- a-Al$_{2}$O$_{3}$/crystalline Zr$_{3}$MoN$_{4}$ interface, with 4.5 interfacial O atoms per nm²: r2SCAN (remark: a learned potential made the glass; this method failed its lab check) EWF 4.624 eV
- tetragonal TaRu(101) on top of orthorhombic calcium scandate (001): r2SCAN+rVV10 (remark: this method failed a lab check: work of separation) work of separation per unit area 2.14 J m⁻²
- a-Ti$_{0.8}$Lu$_{0.2}$O$_{1.9}$/gallium nitride heterojunction: dielectric-dependent PBE0 (remark: a learned potential made the glass) calculated gate dielectric bandgap 4.601 eV
- 1L-bismuth oxybromide/1L-Sb$_{2}$Te$_{2}$Se: r2SCAN+rVV10 with HSE06 band edges (remark: this method failed a lab check: barrier for holes) VBM of Sb$_{2}$Te$_{2}$Se relative to BiOBr 2.726 eV
- I41/amd WB(001) on P63/mmc BaAgSb(10-10): r2SCAN+rVV10 minimum distance across the interface d$_{min}$ 2.21 Å, interface dipole barrier 0.95 eV
- cubic Nb$_{3}$Al$_{2}$C(110)/cubic hafnium oxide (110): r2SCAN+rVV10 with HSE06 band edges (remark: this method failed a lab check: a barrier's change between two metals on one substrate) φ$_{Bn}$ 1.22 eV, φ$_{Bp}$ 4.21 eV
- orthorhombic dinickel silicide (001)/silica(001) [P4$_{1}$2$_{1}$2]: r2SCAN+rVV10 with HSE06 band edges (remark: this method failed a lab check: a barrier's change between two metals on one substrate) φ$_{Bn}$ 3.47 eV, φ$_{Bp}$ 4.09 eV
- I-42d ZnSiAs2(110) on I-42d ZnGeAs2(110): r2SCAN+rVV10 work of separation per unit interface area 1.76 J m⁻², closest atomic contact across the interface 2.37 Å, interface dipole potential step 0.01 eV
- monoclinic vanadium pentoxide (001) on top of tetragonal tristrontium silicate (101): r2SCAN+rVV10 work of separation per unit area 0.69 J m⁻², minimum distance across the interface d$_{min}$ 2.36 Å, interface dipole barrier 2.11 eV
- monoclinic Ta$_{2}$Te$_{3}$(20$\bar{1}$) on top of orthorhombic strontium carbonate (101): r2SCAN+rVV10 minimum distance across the interface d$_{min}$ 3.08 Å, interface dipole barrier 0.15 eV
- niobium diboride on top of O-terminated diamond(110): r2SCAN with HSE06 band edges (remark: this method failed its lab check) φ$_{Bn}$ 3.39 eV, φ$_{Bp}$ 1.91 eV
- cubic cobalt(110) on top of orthorhombic strontium metavanadate (001): r2SCAN+rVV10 minimum distance across the interface d$_{min}$ 1.87 Å, interface dipole barrier -0.04 eV
- Ni2P on 6H-SiC(0001): r2SCAN with HSE06 band edges (remark: this method failed its lab check) φ$_{Bn}$ 1.36 eV, φ$_{Bp}$ 1.55 eV
- trigonal selenium(10$\bar{1}$0)/hexagonal Al$_{5}$C$_{3}$N(0001): r2SCAN+rVV10 with HSE06 band edges VBM of Se relative to Al$_{5}$C$_{3}$N -0.33 eV, CBM of Se relative to Al$_{5}$C$_{3}$N -1.05 eV
- F interstitial defect at the TiSi$_{2}$ (C54)(111) / Si(001) interface, 1.12×10¹⁴ per cm²: HSE06 (remark: another sort of site lies lower; an idealized interface; the same calculation in r2SCAN failed its lab check) segregation energy relative to bulk silicon -2.02 eV, impurity segregation energy at the interface with respect to bulk TiSi$_{2}$ (C54) -3.46 eV, dopant partitioning energy, C54-TiSi$_{2}$ relative to Si 1.44 eV, electron Schottky barrier height shift, doped minus undoped 0.03 eV
- Ti$_{5}$Te$_{4}$ on top of c-BN(001): r2SCAN with HSE06 band edges (remark: this method failed its lab check) φ$_{Bn}$ 2.77 eV, φ$_{Bp}$ 3.01 eV